tetragonal RuMnScSi2 (100) (I-4m2, No. 119), thickness t = 7.7 Å | r²SCAN+rVV10 (remark: doubtful: it includes the strain energy of another functional's geometry) | surface energy σ 2.38 J m⁻²
Mo3GeSi5 (Imm2), (110) surface, 12.2 Å film | LDA | electronic DOS in a window of about ±0.2 eV centered on the Fermi energy 0.344 states/eV per atom
cubic CuZr4Se4S4 (F-43m, No. 216) | PBEsol | electronic DOS in a window of about ±0.4 eV centered on the Fermi energy 0.287 states/eV per atom | G_Hill 31.12 GPa | Young's modulus (Voigt–Reuss–Hill average) 81.09 GPa | elastic stiffness constant C11 101.9 GPa | elastic stiffness constant C12 51.81 GPa | elastic stiffness constant C44 35.97 GPa
tetragonal VBa3O5 (I4/mcm, No. 140), Sr atom occupying a Ba lattice site (10-fold site), substituted fraction x = 1/12 | PBEsol | ΔE_sub 0.36 eV
monoclinic In2SSeTe (Cm, No. 8), nanosheet, layer count 2 | r²SCAN+D3(BJ) | electronic DOS in a window of about ±0.2 eV centered on the Fermi energy 0.105 states/eV per atom
trigonal BiMnCsCl6 (P312, No. 149) | MACE-MPA-0 (machine-learned potential) | minimum optical phonon frequency ω_min at the Γ point (imaginary modes negative) 32.47 cm-1
rhombohedral ZnGaInO4 (R3m, No. 160), Si atom occupying an O lattice site (next to 3 Ga), substituted fraction x = 1/28 | r²SCAN+rVV10 | ΔE_sub 6.95 eV
Ta3WIr4 (Pmmm), Pt substituting for Ir (next to 4 Ir, 6 Ta and 2 W), 1 in 16 | r2SCAN | cell parameter a 3.893 Å | lattice constant b 3.991 Å | lattice constant c 8.040 Å | doped-site bond distance d_avg, averaged over the 12 nearest neighbours 2.816 Å | ΔV_atom/V_atom 0.100 %